wurtzite-structure GaN with 16.7% of its cation sites occupied by Er (stress-free, Ga40Er8N48 SQS supercell, one configuration, monodomain) was studied in r²SCAN (remark: not checked against measurements), where its elastic constant C11 equals 291 GPa, its elastic constant C12 equals 130 GPa, its elastic constant C13 equals 111 GPa, its elastic constant C33 equals 287 GPa and its elastic constant C44 equals 79 GPa.